Calculated properties

PBEsol on rescaled r²SCAN geometries predicts that the substitutional Cu-P pair (both on Mo sites) in cubic Mo (No. 229) (3.29 Å pair in a 108-site cell, parent sites 3.15 Å apart, 4 host atoms common to both first shells) (remark: the same calculation in r2SCAN missed its lab check on indium's pairs in Cu and Ag) has a pair binding energy (positive when binding is favorable) of 0.157 eV. DFT-r2SCAN predicts that the B-C pair (interstitial B and interstitial C) in Ru (P63/mmc) (96-site supercell, 3.51 Å apart, sharing 1 host neighbour, B beside 6 Ru, C beside 6 Ru) (remark: not checked against measurements; may not be converged with the cell's size) has a pair binding energy (positive when binding is favorable) of -0.071 eV.